Simulation summary

* Nb2PdC in R-3m: SevenNet-0 (machine-learned potential) enthalpy of formation -0.54 eV per atom